Compound, System, Theory, Remark, ²⁷Al isotropic hyperfine coupling constant [MHz], ²⁷Al anisotropic hyperfine constant b (A∥ = a + 2b) [MHz]
aluminium nitride, "titanium–hydrogen complex (Ti(Al)–H(i)), charge -1, spin 1/2, about Cs symmetry, nucleus: Al with 4 N at 1.85 to 1.91 Å, 3.25 Å from the atom with the most spin, mean of 2 alike", DD-PBE0 on HSE06 geometries, the isotropic part lacks core polarization, 3.02, 0.56